First-principles data

compound & symmetry & system & method & remark & result & experiment \\
\hline
FeCo4Ga & #12 & - & r2SCAN meta-GGA & - & atomic volume 11.5 Å^3/atom & - \\
InTa3O9 & P21/m & (001) surface & r2SCAN meta-GGA & - & γ_surf 1.12 J m-2 & - \\
Ba2ZnIn7 & #115 & - & r2SCAN+rVV10, from the optical spectrum & - & ω_p,intra 3.97 eV & - \\
Zn3SeS2 & #9 & - & r2SCAN+rVV10 & - & ρ 4.62 g/cc; energy relative to the most stable decomposition products 6 meV per atom; energy of cohesion 3.22 eV atom⁻¹ & - \\
CsTe4 & #14 & - & Slack's formula on r2SCAN's elastic constants & - & κ_lat at 300 K from Slack's equation 0.3 W/m·K & - \\
Ag2Mg2TeO6 & C2/m & - & r2SCAN meta-GGA & - & net magnetic moment μ 0.00 μ_B/atom & - \\
SmBi3S6 & #11 & - & HSE06 hybrid DFT & 4f levels left out & computed minimum direct band gap 2.01 eV & - \\
Ti2W2C3 & #12 & - & r2SCAN meta-GGA & - & r.m.s. velocity on the Fermi surface 4.75 10⁵ m/s; plasma energy along the a direction 3.64 eV; plasma frequency ω_p along b 4.53 eV; ω_p,c 3.89 eV & - \\
SrPbGeO5 & #15 & - & r2SCAN meta-GGA & - & ρ 6.46 g/cc; energy relative to the most stable decomposition products -15 meV per atom; energy of cohesion 4.79 eV atom⁻¹ & - \\
LuAuO2 & #166 & - & a fit to the RPA's screening (on r2SCAN's bands) & - & range-separation parameter of the model dielectric function 1.39 Å⁻¹ & - \\
SrZn2O3 & #71 & - & r2SCAN, of the electrons alone, at long wavelengths & - & Δn 0.041; real part of the refractive index 2.036 & - \\
ferroelectric LiNbO3 & #161 & - & r2SCAN meta-GGA & - & ρ 4.64 g/cc; energy relative to the most stable decomposition products -27 meV per atom; energy of cohesion 6.10 eV atom⁻¹ & density = 4.7 g/cm³ (single crystal, Li-deficient) \\
Ga2SiSe & I-42d & - & r2SCAN+rVV10 & - & lattice thermal conductivity along the most conductive direction at 300 K (BTE, r2SCAN) 13.00 W/m·K & - \\
Ca2CeO4 & #55 & (010)-oriented surface & r2SCAN meta-GGA & - & γ_surf 0.92 J m-2 & - \\
double perovskite Ca2MgIrO6 & - & - & Boltzmann equation in r2SCAN & - & proportion of κ_L due to wave-like phonon tunnelling at 300 K (Boltzmann equation, r2SCAN) 7.15 %; r2SCAN Boltzmann-equation mean phonon linewidth relative to frequency at 300 K 1.97 % & - \\
LaCoNiAs2 & #129 & (103)-oriented surface, no spin & r2SCAN meta-GGA & - & E_vac − E_F 3.83 eV & - \\
HgCl2 & Pnma & (011) surface & r2SCAN+rVV10 & - & γ_surf 0.21 J m-2 & - \\
La3Sc5O12 & #230 & - & r2SCAN meta-GGA & - & net magnetic moment μ 0.00 μ_B/atom & - \\
LiCaAlN2 & #14 & - & r2SCANh & - & computed electronic band gap 3.99 eV & - \\
Li2ThN2 & #164 & - & HSE06 hybrid DFT & - & computed electronic band gap 3.28 eV & - \\
ScInTe3 & Cmc21 & - & HSE06 hybrid DFT & - & computed minimum direct band gap 1.39 eV; computed band gap with SOC 0.96 eV & - \\
alpha-BiB3O6 & C2 & - & HSE06 hybrid DFT & - & lattice thermal conductivity along the most conductive direction at 300 K from the Boltzmann transport equation with HSE06 6.53 W/m·K & - \\
Hf2O(AsO4)2 & #12 & temperature: 300, mass of: Hf, mass: 47.9 & Boltzmann equation in the hybrid HSE06, with Hf's mass set to 47.9 & - & coherence fraction κ_C/κ_L at 300 K (HSE06 phonon BTE, one element's mass changed) 10.63 %; four-phonon scattering fraction for heat-carrying phonons at 300 K (BTE, HSE06, one element's mass changed) 17.2 %; median mean free path for heat conduction at 300 K from the phonon Boltzmann equation with HSE06 and a modified mass for one element 37.7 nm; a-axis lattice thermal conductivity at 300 K (BTE, HSE06, atomic mass of one element modified) 4.34 W/m·K; BTE-calculated LTC along the b axis at 300 K using the HSE06 hybrid functional with one element assigned a different mass 7.92 W/m·K; c-axis κ_L at 300 K (HSE06, phonon BTE, one element's mass modified) 3.79 W/m·K & - \\
KLaSi(CN2)4 & #18 & - & r2SCAN+rVV10 & - & rigidity modulus 19 GPa; elastic modulus (E) 50 GPa & - \\